DFT results

| compound | space group | case | method | result | lab value |
|---|---|---|---|---|---|
| rhombohedral ZnCuCoSr | R3m, no. 160 | - | optB88-vdW | near-Fermi-level density of states (DOS, window half-width ≈ 0.2 eV) 0.869 states/eV per atom; mean magnitude of the group velocity on the Fermi surface 2.626 10⁵ m/s; degree of spin polarisation around EF -24.14 %; maximum spin magnetic moment on a single atom 0.456 Bohr magnetons | - |
| AgCu2Al | Pm | +1.2% uniaxial strain along [010] | rSCAN | near-Fermi-level density of states (DOS, window half-width ≈ 0.2 eV) 0.267 states/eV per atom | - |
| rhombohedral Bi₂AlSe₄ | R3̄m, no. 166 | on the lattice of InBi2Se4 | vdW-DF3-opt1 | near-Fermi-level density of states (DOS, window half-width ≈ 0.2 eV) 0.526 states/eV per atom | - |
| Nb6Mg3Ag | Amm2 | - | r²SCAN | near-Fermi-level density of states (DOS, window half-width ≈ 0.2 eV) 0.715 states/eV per atom; G_Hill 42.27 GPa; Young's modulus E in the Hill approximation 110.3 GPa; VRH Poisson's ratio 0.305; longitudinal sound velocity vl (polycrystalline) 4.823 km s⁻¹; transverse wave speed cT in a polycrystalline solid 2.554 km s⁻¹ | - |
| TiSi | Pm-3m | - | rMS-RPBEl | near-Fermi-level density of states (DOS, window half-width ≈ 0.2 eV) 1.441 states/eV per atom; mean magnitude of the group velocity on the Fermi surface 2.573 10⁵ m/s | - |
| rock-salt niobium carbide | - | - | PBEsol | near-Fermi-level density of states (DOS, window half-width ≈ 0.2 eV) 0.357 states/eV per atom; mean magnitude of the group velocity on the Fermi surface 8.259 10⁵ m/s; G_Hill 215.6 GPa; Young's modulus E in the Hill approximation 529.0 GPa; single-crystal elastic constant C11 716.5 GPa; single-crystal elastic constant C12 125.3 GPa | shear modulus 188 GPa (B1, 300 K), Young's modulus 580 GPa, C11 620 GPa (rock salt, single crystal), C12 200 GPa (rock salt, single crystal) |
| tetragonal RhHf₂ | I4/mmm, no. 139 | - | HSE06 | near-Fermi-level density of states (DOS, window half-width ≈ 0.2 eV) 0.460 states/eV per atom; mean magnitude of the group velocity on the Fermi surface 5.950 10⁵ m/s | - |
| monoclinic MnCr₂ | C2/m, no. 12 | +3% biaxial strain in the (010) plane | PBEsol | near-Fermi-level density of states (DOS, window half-width ≈ 0.2 eV) 1.339 states/eV per atom; ΔE vs. the undeformed cell 31.16 meV/atom; average in-plane stress (tensile positive) 14.45 GPa | - |
| trigonal Pb₂Cu₂YBa | P3̄m1, no. 164 | - | PBEsol | near-Fermi-level density of states (DOS, window half-width ≈ 0.2 eV) 0.466 states/eV per atom | - |
| delta′-niobium nitride | - | - | r2SCAN-L | near-Fermi-level density of states (DOS, window half-width ≈ 0.2 eV) 0.193 states/eV per atom; mean magnitude of the group velocity on the Fermi surface 4.228 10⁵ m/s | - |
| orthorhombic Hg₃Cd₂S₂Te₃ | Imm2, no. 44 | at 1.5 GPa | r²SCAN | near-Fermi-level density of states (DOS, window half-width ≈ 0.2 eV) 0.340 states/eV per atom | - |
| monoclinic FeTe₃ | P2₁/m, no. 11 | - | r2SCAN+rVV10 | near-Fermi-level density of states (DOS, window half-width ≈ 0.2 eV) 0.570 states/eV per atom | - |
| cubic manganese telluride (MnTe) | F4̄3m, no. 216 | +1.5% biaxial strain in the (111) plane, other dimensions held | LDA | near-Fermi-level density of states (DOS, window half-width ≈ 0.2 eV) 0.822 states/eV per atom; mean magnitude of the group velocity on the Fermi surface 2.616 10⁵ m/s; degree of spin polarisation around EF -45.94 %; maximum spin magnetic moment on a single atom 4.026 Bohr magnetons; E_MAE (easy axis > 0) -0.030 meV/atom; volumetric magnetocrystalline anisotropy Kmc (positive for easy axis, negative for easy plane) -0.168 MJ/m³ | unstrained MnTe (NiAs type, P63/mmc): ordered moment 5 μB (for Mn) |
| monoclinic ScSbS₂ | C2/c, no. 15 | - | r2SCAN+SOC | near-Fermi-level density of states (DOS, window half-width ≈ 0.2 eV) 0.148 states/eV per atom | - |
| trigonal VHf₂S₂Se₄ | P3̄m1, no. 164 | +0.8% uniaxial strain along [0001] | v2-sregTM | near-Fermi-level density of states (DOS, window half-width ≈ 0.2 eV) 0.235 states/eV per atom; degree of spin polarisation around EF 80.29 %; maximum spin magnetic moment on a single atom 1.268 Bohr magnetons | - |
| tetragonal Nb₆Ta | I4/mmm, no. 139 | +2.4% biaxial strain in the (001) plane, other dimensions held | PBEsol | near-Fermi-level density of states (DOS, window half-width ≈ 0.2 eV) 1.589 states/eV per atom; ΔE vs. the undeformed cell 23.84 meV/atom; average in-plane stress (tensile positive) 8.604 GPa | - |
| tetragonal GaFe₅ | P4/mmm, no. 123 | - | LDA | near-Fermi-level density of states (DOS, window half-width ≈ 0.2 eV) 0.875 states/eV per atom; degree of spin polarisation around EF -35.63 %; maximum spin magnetic moment on a single atom 2.482 Bohr magnetons | - |
| WTa2Si2C5 | R3m | on the lattice of WTi2Si2C5 | LDA | near-Fermi-level density of states (DOS, window half-width ≈ 0.2 eV) 0.396 states/eV per atom | - |
| tetragonal Cu₃MoTi₄ | P4/mmm, no. 123 | - | r²SCAN | near-Fermi-level density of states (DOS, window half-width ≈ 0.2 eV) 0.784 states/eV per atom; degree of spin polarisation around EF 0.37 %; maximum spin magnetic moment on a single atom 0.758 Bohr magnetons | - |
| IrAgCoCu | P3m1 | on the lattice of IrRhCoCu | LDA | near-Fermi-level density of states (DOS, window half-width ≈ 0.2 eV) 1.020 states/eV per atom; mean magnitude of the group velocity on the Fermi surface 2.885 10⁵ m/s; degree of spin polarisation around EF -7.00 %; maximum spin magnetic moment on a single atom 1.317 Bohr magnetons | - |
| rhombohedral ordered In₀.₂₅Ga₀.₇₅Ni | R3̄m, no. 166 | +1.5% uniaxial strain along [11-20] | r²SCAN | near-Fermi-level density of states (DOS, window half-width ≈ 0.2 eV) 0.421 states/eV per atom; ΔE vs. the undeformed cell 1.000 meV/atom; stress along the uniaxial loading direction (positive for tension) 1.664 GPa | - |
| hexagonal Nb₂WS₆ | P6̄m2, no. 187 | at 2 GPa | r2SCAN+D3(BJ) | near-Fermi-level density of states (DOS, window half-width ≈ 0.2 eV) 0.555 states/eV per atom | - |
| NaCl-type plutonium monoantimonide | - | +0.75% biaxial strain in the (001) plane | mBEEF | near-Fermi-level density of states (DOS, window half-width ≈ 0.2 eV) 3.142 states/eV per atom; mean magnitude of the group velocity on the Fermi surface 0.837 10⁵ m/s; degree of spin polarisation around EF 95.88 %; maximum spin magnetic moment on a single atom 5.190 Bohr magnetons; ΔE vs. the undeformed cell 1.499 meV/atom; average in-plane stress (tensile positive) 1.112 GPa | unstrained PuSb (Fm-3m): ordered moment 0.63 μB (for Pu) |
| tetragonal Pd₆FeHf | P4/mmm, no. 123 | -2.4% biaxial strain in the (001) plane | r2SCAN+rVV10 | near-Fermi-level density of states (DOS, window half-width ≈ 0.2 eV) 0.362 states/eV per atom; degree of spin polarisation around EF -11.58 %; maximum spin magnetic moment on a single atom 3.631 Bohr magnetons; M_orb for the most magnetic atomic species 0.051 Bohr magnetons; ΔE vs. the undeformed cell 14.31 meV/atom; average in-plane stress (tensile positive) -6.644 GPa | - |
| tetragonal GaPd₆Mg | P4/mmm, no. 123 | - | MN12-SX | near-Fermi-level density of states (DOS, window half-width ≈ 0.2 eV) 0.602 states/eV per atom | - |
| monoclinic AuAgPd₈ | P2/m, no. 10 | - | PBEsol | near-Fermi-level density of states (DOS, window half-width ≈ 0.2 eV) 1.724 states/eV per atom; G_Hill 50.82 GPa; Young's modulus E in the Hill approximation 140.1 GPa; VRH Poisson's ratio 0.378; longitudinal sound velocity vl (polycrystalline) 4.499 km s⁻¹; transverse wave speed cT in a polycrystalline solid 1.991 km s⁻¹ | - |
| tetragonal AgIr₈ | I4/mmm, no. 139 | - | r²SCAN | near-Fermi-level density of states (DOS, window half-width ≈ 0.2 eV) 1.072 states/eV per atom | - |
| Ba3Sr5Mg | Imm2 | -0.75% biaxial strain in the (010) plane | r²SCAN | near-Fermi-level density of states (DOS, window half-width ≈ 0.2 eV) 1.055 states/eV per atom; ΔE vs. the undeformed cell 0.383 meV/atom; average in-plane stress (tensile positive) -0.133 GPa | - |
| hexagonal palladium sulfide (PdS) | P6₃/mmc, no. 194 | - | HSE06 | near-Fermi-level density of states (DOS, window half-width ≈ 0.2 eV) 0.350 states/eV per atom | - |
| hexagonal TlMg₇ | P6̄m2, no. 187 | - | OFR2 | near-Fermi-level density of states (DOS, window half-width ≈ 0.2 eV) 0.408 states/eV per atom | - |
| tetragonal Al₃AgFe₂ | P4/mmm, no. 123 | - | LDA (VWN) | near-Fermi-level density of states (DOS, window half-width ≈ 0.2 eV) 0.820 states/eV per atom; degree of spin polarisation around EF -39.22 %; maximum spin magnetic moment on a single atom 0.338 Bohr magnetons | - |
| hexagonal Cu₄AuSr | P6̄m2, no. 187 | - | PBEsol | near-Fermi-level density of states (DOS, window half-width ≈ 0.2 eV) 0.453 states/eV per atom | - |